DFT results

crystal  space group  theory  result
TiMo2(01-11)  P-3m1, No. 164  r²SCAN+rVV10  surface energy 2.89 J/m2
Y2Ge3  Fmmm, No. 69  DFT-r2SCAN  mean ε2 of the transitions between bands from 800 to 2500 nm 21.4; mean absorption of a small sphere in water from 700 to 1350 nm 4.8 μm² per μm³; mean absorption of a small sphere in water from 400 to 700 nm 11.8 μm² per μm³
RhB (rhodium monoboride)  F-43m, No. 216  r²SCAN+rVV10  bulk modulus 202 GPa
BeSe  P63/mmc  DFT-r2SCAN  shear modulus 21 GPa; Young's modulus 60 GPa